hexagonal gallium nitride, (Li_Ga–In_Ga) defect complex, q = -1, S = 1/2, approximate Cs symmetry by PBEsol on HSE06 geometries → integrated spin density summed over all Ga sites 0.00 electrons, integrated spin density summed over all In sites 0.01 electrons, integrated spin density summed over all Li sites 0.02 electrons, integrated spin density summed over all N sites 0.98 electrons
the reaction O2* → 2 O* on Rh(111) precovered with 1.3 hfac per nm², 1.57 nm² cell, hfac: hexafluoroacetylacetonate by optB88-vdW//rev-vdW-DF2 (remark: not checked against measurements) → reaction energy at infinite separation of the adsorbed species -2.61 eV
amorphous In-Ga oxide (In:Ga = 1:5), Ga atom (bonded to 4 O; 3.86 Å from the defect) at an O vacancy with one H 3.2 Å away (charge -1; as H on metal; the missing O was bonded to 3 Ga; the metals nearest to the vacant site are Ga at 1.6 Å, In at 1.8 Å, Ga at 2.1 Å, Ga at 3.1 Å and Ga at 3.4 Å) by r²SCAN (remark: such values missed their lab check; a learned potential made the glass; metals trap two of the electrons, and in HSE06 such forms are almost never as stable as charge +1) → C_Q (e²qQ/h) of ⁷¹Ga 6.9 MHz, asymmetry parameter of the nuclear quadrupole interaction 0.44
diffusion of the O self-interstitial along the Σ5 (310)[001] symmetric tilt grain boundary in rock-salt MgO, with charge -2 by HSE (remark: the same calculation in r2SCAN missed its lab check; no finite-size charge correction) → activation energy for migration along [001] 0.42 eV, activation energy for migration along [1-30] 2.65 eV, lowest-direction migration energy relative to bulk 0.09 eV
Si vacancy with added 4 H near the interface of SiO2 on the polar faces of 4H-SiC, d = 0.7 Å into 4H-SiC, interface 1: SiO2/Si-face 4H-SiC(0001) by HSE (remark: one site in one model; the defect moves or rebonds away from this site; includes a wider rearrangement of the stack; not checked against measurements) → binding energy (positive if bound) relative to 4 separate atoms of interstitial H 7.0 Å into the 4H-SiC (Fermi level at the VBM of 4H-SiC) 5.41 eV, binding energy (positive if bound) relative to 4 separate atoms of interstitial H 7.0 Å into the 4H-SiC (Fermi level at mid-gap of 4H-SiC) 14.42 eV
an adatom of Au on free-standing monolayer WSi2N4 by rev-vdW-DF2 (remark: not checked against measurements) → neutral defect formation energy referenced to fcc Au 2.94 eV
α-Al2O3 (R-3c), C on Al's site next to a vacancy of O, net spin 0 μB at charge +1 and 1 μB at charge 0, in a metastable form at charge +1 by HSE (remark: it has rearranged away from the named sites; one charge is never the lowest (negative U); such values missed their lab check) → E_rel (q = +1, from the q = 0 geometry) 1.76 eV, Huang–Rhys factor S for relaxation in charge state +1 from the geometry of charge state 0 23, effective phonon energy ħΩ in charge state +1, along the +1/0 configuration coordinate 70 meV, E_rel (q = 0, from the q = +1 geometry) 1.78 eV, Huang–Rhys factor S for relaxation in charge state 0 from the geometry of charge state +1 25, effective phonon energy ħΩ in charge state 0, along the +1/0 configuration coordinate 65 meV
elementary step CH3CH* → CH3C* + H* on D0₂₃-type ZrAl3(110) with Al termination by RPBE//rev-vdW-DF2 (remark: not checked against measurements) → reaction energy at infinite separation of the adsorbed species 0.73 eV